First-principles data

formula & space group & method & wavelength (dip in reflectance) [nm] & reflectance (dip in reflectance) [%] \\
\hline
GaPdCaSr & Amm2 & DFT-r2SCAN & 600 & 54 \\
Au5Sc4Sr & P4/mmm & DFT-r2SCAN & 500 & 31 \\
IrZr6As2 & P-62m & DFT-r2SCAN & 400 & 42 \\
Al2CuPd3Hf2 & P3m1 & DFT-r2SCAN & 670 & 34 \\
MnN (manganese mononitride) & F-43m & DFT-r2SCAN & 460 & 38 \\
LaCa2S3 & Immm & DFT-r2SCAN & 740 & 5 \\
MoY2C2 & P42/mnm & DFT-r2SCAN & 510 & 37 \\
GaNiMg4 & I4/mcm & DFT-r2SCAN & 550 & 64 \\
Cu2GeTeSe2 & Imm2 & DFT-r2SCAN & 660 & 29 \\
TbIr2B2 & Fddd & DFT-r2SCAN & 680 & 34 \\
Zn5AuBa6 & Cmmm & DFT-r2SCAN & 650 & 47 \\
ZnZrSc2C & P4/mmm & DFT-r2SCAN & 630 & 40 \\
PdY2S & Cmcm & DFT-r2SCAN & 470 & 27 \\
LaCoGeSi2 & I4mm & DFT-r2SCAN & 390 & 47 \\
Ga6La & P4/nbm & DFT-r2SCAN & 460 & 59 \\
IrTl2KBr8 & P2/m & r2SCAN+rVV10 & 540 & 13 \\
Y5LaSe6 & C2/m & DFT-r2SCAN & 390 & 6 \\
GaRuNb & P63/mmc & DFT-r2SCAN & 610 & 59 \\
Y2Ag4Zn3 & Fmmm & DFT-r2SCAN & 550 & 51 \\
PtSrSb & P-6m2 & r2SCAN+rVV10 & 510 & 33 \\
InTaTiC & P-6m2 & DFT-r2SCAN & 600 & 44 \\
MgIr4B4 & P42/nmc & DFT-r2SCAN & 740 & 46 \\
Nb2AuSe6 & C2/m & r2SCAN+rVV10 & 400 & 35 \\
Au2Mg3 & P-3m1 & DFT-r2SCAN & 720 & 58 \\